DFT results

When the reaction PH2C(CH3)3(g) → PH2* + C(CH3)3* (dissociative adsorption) at two bonded surface atoms (bare Si and bare Si) on otherwise hydrogen-terminated Si(110) surface (1.25 nm² surface cell) is calculated with r2SCAN+rVV10, the formed P-Si bond length in the final state (FS) is 2.29 angstrom and the formed C-Si bond length in the final state (FS) is 1.97 angstrom.